First-principles data

## reaction SnH3I(g) + e⁻ → SnH3⁺(g) + I⁻(g) + e⁻
PBE0-D3(BJ)//ωB97X-D3(BJ) results
remark: not checked against measurements
Eth (thermochemical, 0 K): 7.44 eV

## gas-phase ion-pair formation e⁻ + 4-ClC6H4NH2 → C6H5ClN⁺ (SMILES [NH]c1ccc(Cl)cc1) + H⁻ + e⁻, parent molecule: 4-chloroaniline
ωB97M-V//ωB97X-D3(BJ) results
remark: not checked against measurements
Eth (thermochemical, 0 K): 10.97 eV

## gas-phase dissociative electron attachment e⁻ + Si(CH2tBu)(OMe)3 → Si(OMe)3⁻ + CH2tBu
ωB97M-V//ωB97X-D3(BJ) results
remark: not checked against measurements
Eth (thermochemical, 0 K): 2.60 eV

## gas-phase dissociative electron attachment e⁻ + Al(NMe2)3 → Al(NMe2)2⁻ + NMe2
B2GP-PLYP-D3(BJ)//ωB97X-D3(BJ) results
remark: not checked against measurements
Eth (thermochemical, 0 K): 2.90 eV